Formula & Symmetry & Method & Result \\
\hline
Sr₂CuZrSe₅ & Cmc2₁, No. 36 & r²SCAN+rVV10 & ρλ figure of merit along the worst transport axis 247 ×10⁻¹⁶ Ω m² \\
YbMo₂Al₄ & I4/mmm, No. 139 & r2SCAN meta-GGA & ρλ figure of merit along the worst transport axis 19.4 ×10⁻¹⁶ Ω m² \\
MoMn₃Pd₁₂ & P4/mmm, No. 123 & r2SCAN meta-GGA & ρλ figure of merit along the worst transport axis 27.8 ×10⁻¹⁶ Ω m²; spin polarisation of the current -15 % \\
SrLa2Ag2 & P4/mbm & r2SCAN meta-GGA & ρλ figure of merit along the worst transport axis 21.5 ×10⁻¹⁶ Ω m² \\
Pd₅PtSe₁₂ & C2/m, No. 12 & r²SCAN+rVV10 & ρλ figure of merit along the worst transport axis 49.4 ×10⁻¹⁶ Ω m² \\
Sr₂Ag₃Sn₆ & P6̄2m, No. 189 & r2SCAN meta-GGA & ρλ figure of merit along the worst transport axis 36.4 ×10⁻¹⁶ Ω m² \\
BaLa₂Zn₆ & P6/mmm, No. 191 & r2SCAN meta-GGA & ρλ figure of merit along the worst transport axis 19.2 ×10⁻¹⁶ Ω m² \\
Ni4CuZn3 & R-3m & r2SCAN meta-GGA & ρλ figure of merit along the worst transport axis 10.5 ×10⁻¹⁶ Ω m² \\